HSE run on interstitial H near the interface of SiO2 on relaxed Si0.75Ge0.25(001), 5.8 Å from interface 2 in a-SiO₂, bonded to 1 O for q = +1 and to 1 Si for q = -1 (remark: one site in one model; its depth differs with its charge; this method missed its lab check) finished: thermodynamic charge-state transition energy (+1/-1) from the valence band top of Si₀.₇₅Ge₀.₂₅ = 0.52 eV, thermodynamic transition level (+1/-1), energy below the conduction band edge of Si₀.₇₅Ge₀.₂₅ = 0.49 eV, thermodynamic transition level ε(+1/-1) relative to the valence band maximum of amorphous SiO₂ = 4.62 eV, trap depth below the conduction band of amorphous SiO₂, +1/-1 transition = 2.85 eV